Computed values

At the DFT (r2SCAN) level, the In3Se4 (110) surface (space group C2/m) (11.4-Å-thick slab) shows a workfunction of 4.56 eV. According to DFT (LDA), Fe2SSe (space group P4mm) (remark: doubtful) has an average DOS within approximately ±0.4 eV of the Fermi level of 0.710 states/eV per atom.